DFT results

the (110) Ag1 Pt2 Zn1 surface (No. 123) (thickness t = 6.1 Å) was studied in DFT (PBEsol), where its DOS within ~0.2 eV of EF equals 0.576 states/eV per atom.

the (001) Ge1 Si1 Ti1 surface (No. 15) (thickness t = 8.7 Å) was studied in RPBE, where its DOS within ~0.2 eV of EF equals 0.740 states/eV per atom.

the (010) N3 Ti2 Zr1 surface (No. 71) (thickness t = 6.5 Å) was studied in DFT (PBE), where its DOS within ~0.2 eV of EF equals 0.369 states/eV per atom.

Within optB86b-vdW, the (112̄0) ordered Ta₀.₅Nb₀.₅C surface (No. 166) (thickness t = 9.5 Å) is found to have a DOS within ~0.2 eV of EF of 0.407 states/eV per atom.